Calculated properties

tetragonal SrLaFeO4 (I4mm, #107), (101)-oriented surface by r2SCAN+U => E_surf 1.17 J/m^2
cubic Gd3Ni6Ga2 (Im-3m, #229), (100)-oriented surface by r²SCAN => E_surf 1.56 J/m^2
cubic MnIn4 (Im-3m, #229) by r²SCAN => formation energy per atom -0.04 eV/atom
tetragonal Ca2WMoO8 (I-4, #82) by r²SCAN => K0 84 GPa